Calculated properties

According to SevenNet-l3i5 (machine-learned potential), the (100) surface of Hf2ZrO in Pnna (8.3 Å film) has a surface energy of 1.21 J/m².
At the DFT-r2SCAN level, monoclinic ordered Hg0.2Zn0.8S0.6Te0.4 (010) in Cm (film 8.1 angstroms in thickness) shows a calculated smallest direct gap of 2.147 eV.
According to SOGGA, a neutral P-on-Cu antisite (site 2 of 2) in Y2Cu2P3 in P-1 (28-atom cell, from the pure elements) (remark: doubtful: it includes the strain energy of another functional's geometry) has a formation energy of 2.01 eV.
According to DFT-r2SCAN, a neutral silicon vacancy defect (next to 2 Ge and 2 Si) in tetragonal SnGeSi4 in I-4m2 (30-site supercell) has a mean outward shift of the defect site's first shell of neighbours of -0.222 Å and a largest shift of a host atom of 0.325 Å.